DFT results

At the HSE06 on r²SCAN geometries level, an O atom (bonded to 4 Zn; 2.66 Å from the defect) at interstitial H (charge +1; as a hydroxyl; nearest metals Zn at 2.4 Å, Zn at 2.4 Å, Zn at 2.5 Å, In at 2.7 Å and Zn at 2.7 Å) in a-InZnO (In:Zn = 1:5) (remark: such values missed their lab check; a learned potential made the glass) shows a NQCC C_Q for ¹⁷O of 2.62 MHz.
At the LAK on r²SCAN geometries level, an O atom (bonded to 2 In and 1 Ga; to 3 In and 1 Ga without the defect; 2.83 Å from the defect) at an O vacancy holding one H (charge +1; as H on metal; the missing O was bonded to 1 In and 2 Ga; nearest metals In at 1.6 Å, Ga at 1.9 Å, Ga at 3.2 Å, In at 3.2 Å and Ga at 3.3 Å) in amorphous In-Ga oxide (In:Ga = 2:1) (remark: such values missed their lab check; a learned potential made the glass; includes a lasting rearrangement of the glass) shows a NQCC C_Q for ¹⁷O of 4.69 MHz.
According to r²SCAN, an O atom (bonded to 3 Ga; 3.63 Å from the defect) at an O vacancy holding one H (charge +1; as H on metal; the missing O was bonded to 3 Ga; nearest metals Ga at 1.8 Å, Ga at 2.1 Å, Ga at 2.9 Å, Ga at 3.1 Å and Ga at 3.7 Å) in a-GaZnO (Ga:Zn = 5:1) (remark: such values missed their lab check; a learned potential made the glass; includes a lasting rearrangement of the glass) has a NQCC C_Q for ¹⁷O of 4.94 MHz and a η (EFG) of 0.40.
At the HSE06 on r²SCAN geometries level, an O atom (bonded to 2 Ga and 1 Zn at 1.82 to 2.09 Å) in a-GaZnO (Ga:Zn = 2:1) (non-defective cell, melt-quench realization 3) (remark: such values missed their lab check; a learned potential made the glass) shows a NQCC C_Q for ¹⁷O of 5.35 MHz.